Simulation summary

LAK predicts that YNi3Al4 [Im-3m, cubic] (remark: doubtful: it includes the strain energy of another functional's geometry) has a mixing enthalpy with respect to Pm-3m YAl and Pm-3m NiAl of 593.8 meV atom⁻¹.